According to HSE06, Li8 Sb2 Te1 (I4/mmm) has a computed band gap Eg of 1.47 eV. At the r2SCANh level, Ba3 Fe2 O6 (I4/mmm) shows a computed band gap Eg of 2.70 eV.